DFT results

- Al4HfZr2C6 (R-3m), (10-11) surface, 8.6 Å film: HSE06 mean density of states in a window of roughly ±0.2 eV centred on EF 0.204 states/eV per atom
- ordered CdS0.5Te0.5 (I-42d, no. 122), neutral Te-on-S antisite, 40-atom cell, chemical potentials of the pure elements: HSE06 defect formation enthalpy ΔHf 0.4 eV
- ordered Hf1.5Zr0.5Pd (P4mm, no. 99), neutral Zr-on-Hf antisite (next to 5 Hf, 4 Pd and 4 Zr), supercell size: 24 atoms: r²SCAN mean density of states in a window of roughly ±0.4 eV centred on EF 0.639 states/eV per atom
- Rb2NiH4, (100) slab, thickness: approx. 9 Å, indexing: ordered cell, substitution: F for outermost H: PBEsol vertical height h between the lowest and highest atoms 7.932 Å, shortest interatomic distance between a substituted site and the remainder of the film 1.864 Å
- BaO6Cl2 (Fdd2, no. 43), (010) surface plane, thickness t = 10.0 Å: r2SCAN+rVV10 computed minimum direct band gap 5.880 eV
- Sc3In2AlN6 (P-3m1, no. 164), neutral Al-on-In antisite, supercell size: 36 atoms: r²SCAN average displacement of first-nearest-neighbor atoms away from the defect site -0.144 Å, largest host-atom relaxation distance 0.145 Å
- SbI3Cl8 (P-1, no. 2), Se substituting for I (next to 2 I), 11.1% Se doping: LDA net spin magnetization integrated over the cell 1 Bohr magnetons, max. atomic spin moment ms 0.216 Bohr magnetons
- Zr4SiC2 (P21/m), neutral Zr vacancy (16-fold site), 28-atom cell, from the pure elements: PBEsol defect formation enthalpy ΔHf 4.3 eV